DFT results

hybrid DFT (HSE06) gives a near-interface V_O at the 4H-SiC(0001)/Al<sub>2</sub>O<sub>3</sub> interface (3.1 Å into the amorphous Al2O3 from interface 2, the C face, (000-1), of 4H-SiC against Al2O3, at a site bonded to 3 Al) (remark: one site in one model; this method missed its lab check) an isotropic Al-27 hyperfine coupling of the atom with the most spin (charge state +1) of 919.7 MHz.